trigonal Ge3SeTe2 (P3m1, #156) | PBE0 | calculated minimum direct band gap: 1.574 eV
monoclinic ordered Mg0.5Zn0.5Se0.75Te0.25 (C2, #5) | DFT (PBEsol) | calculated minimum direct band gap: 1.692 eV
tetragonal Cu2IrHg (P4/mmm, #123) | AM05 (remark: doubtful: it includes the strain energy of another functional's geometry) | formation energy from the elements: 0.22 eV/atom
cubic RhPdCuAl (F-43m, #216), at 6 GPa | DFT (PBEsol) | V/N: 12.7 Å³/atom